a near-interface O vacancy in SiO<sub>2</sub>/Si<sub>3</sub>N<sub>4</sub> (1.4 Å into the amorphous SiO2 from interface 2, at a site bonded to 2 Si) was studied in TASK (remark: one site in one model; shallow levels aren't counted; the defect moves or rebonds away from this site), where its thermodynamically stable charge state for all Fermi levels in the gap of amorphous Si<sub>3</sub>N<sub>4</sub> equals 0.00 e.